{"formula": "TiZrC", "sg": "#216", "xc": "r2SCAN", "D_calc [g/cm^3]": 5.38, "energy relative to competing phases [meV/atom]": 52, "energy of cohesion [eV atom⁻¹]": 6.69, "density of states at the Fermi level [per eV per atom]": 0.32}
{"formula": "(01-12) KGe2As3O12 surface", "sg": "#148", "xc": "PBEsol", "E_surf [J/m²]": 0.57}
{"formula": "(1 1 0) Al2NiLi surface", "sg": "#123", "case": "treated as non-magnetic", "xc": "r2SCAN", "work function Φ [eV]": 4.03}
{"formula": "NiTaSb2", "sg": "#62", "xc": "r2SCAN", "total magnetic moment per atom [μB per atom]": 0.00}
{"formula": "ordered MgSn0.5Si0.5P2", "sg": "#1", "xc": "r2SCAN+rVV10", "cell volume per atom [A^3/atom]": 22.8}
{"formula": "GaHg2Pt3", "sg": "#191", "xc": "r2SCAN", "total magnetic moment per atom [μB per atom]": 0.00}
{"formula": "CaHg2Cd2O4(OH)Cl", "sg": "P63mc", "xc": "HSE06+D3", "cell volume per atom [A^3/atom]": 16.1}
{"formula": "Mo2Zr3Si3C", "sg": "#193", "xc": "r2SCAN", "G [GPa]": 122, "Young's modulus [GPa]": 302}